a mean-field microkinetic model on optB88-vdW//rev-vdW-DF2 (worse than guessing on published processes) run on Mo(acac)3/Zn(C2H5)2 thermal ALD process for Mo on Mo(110), doses: 10 Pa for 2 s then 100 Pa for 10 s, with 5 s purges, acac: acetylacetonate (remark: this model missed its lab check; the precursor already loosens a ligand as it lands; the model has no sink for the precursor's carbon, so any that stays limits growth; no growth of Mo, with solid C favoured; that may be false, as this functional puts deposition too far uphill) finished: net Mo loading per cycle at T = 100 °C = 0.00 atoms/nm², net Mo loading per cycle at T = 200 °C = 0.00 atoms/nm²